{"formula": "orthorhombic ordered Hg0.4Zn0.6S0.8Se0.2 (010) surface", "sg": "Imm2", "case": "5.9 Å thick", "xc": "PET-MAD-S 1.6 (machine-learned potential)", "surface energy σ [J/m²]": 0.42}
{"formula": "α-quartz GeO2", "sg": "P3121", "case": "(0001) surface, 7.7 Å film", "xc": "r2SCAN", "ionization potential (IP) [eV]": 8.65}
{"formula": "In2AlN3", "case": "(100) film, about 10 Å thick (on the ordered crystal's own axes), with Sb for the outermost In", "xc": "PBEsol", "CBM depth below vacuum [eV]": 3.20}
{"formula": "Ru", "sg": "Fm-3m", "case": "(110) surface, 13.2 Å film", "xc": "PBE", "remark": "doubtful: it includes the strain energy of another functional's geometry", "surface energy σ [J/m²]": 2.91}
{"formula": "ζ′-Au5Sn", "case": "neutral antisite tin on the gold sublattice (next to 9 Au and 3 Sn), 24-atom host supercell", "xc": "PBE", "remark": "doubtful", "DOS within ~0.4 eV of E_F [states/eV per atom]": 0.303}
{"formula": "monoclinic cadmium mercury zinc telluride (CdHgZnTe3)", "sg": "Cm", "case": "(010) face, 6.9 Å thick", "xc": "PBE", "ionization potential (IP) [eV]": 5.15}
{"formula": "ScTaO4", "sg": "Cmmm", "case": "neutral O vacancy (next to 1 Sc and 2 Ta), 24-atom cell", "xc": "PBE", "mean radial displacement of the defect's first coordination shell (positive outward) [angstrom]": -0.018, "largest displacement magnitude among host-lattice atoms [angstrom]": 0.264}
{"formula": "hexagonal intermetallic HfCoGa", "sg": "P-62m", "xc": "LDA", "calculated bandgap energy [eV]": 0.00}
{"formula": "orthorhombic CrSBr", "sg": "Pmmn", "case": "2D form, 2-layer stack", "xc": "HSE06", "ionization potential (IP) [eV]": 6.96}
{"formula": "Mg2SnGeN4", "sg": "Pc", "xc": "r2SCAN", "calculated bandgap energy [eV]": 2.29}
{"formula": "tetragonal intermetallic GaBi (001) surface", "sg": "P4/nmm", "case": "9.4 Å thick", "xc": "SCAN", "remark": "doubtful", "DOS within ~0.2 eV of E_F [states/eV per atom]": 0.290}
{"formula": "TiPtSi", "sg": "F-43m", "case": "(110) surface, 10.4 Å film", "xc": "HSEsol", "remark": "doubtful: the step to a band edge, which was taken from another method's bands, may not hold here", "ionization potential (IP) [eV]": 4.49}
{"formula": "rhombohedral NaMoSO (11-20) surface", "sg": "R3m", "case": "6.1 Å thick", "xc": "PBEsol", "DOS within ~0.2 eV of E_F [states/eV per atom]": 0.241}
{"formula": "NaCl-type MgSe (001) surface", "case": "5.4 Å thick", "xc": "PBEsol", "surface energy σ [J/m²]": 0.35}
{"formula": "rhombohedral aluminum oxide (Al2O3)", "sg": "R-3", "case": "neutral vacancy on the aluminum sublattice (site 2 of 3), 40-atom host supercell", "xc": "LDA", "net spin magnetization integrated over the cell [μB]": 3, "largest single-site spin moment (m_max) [μB]": 0.336}
{"formula": "CdSe", "sg": "Fm-3m", "case": "(001) surface, 14.2 Å film", "xc": "PBEsol", "surface energy σ [J/m²]": 0.32}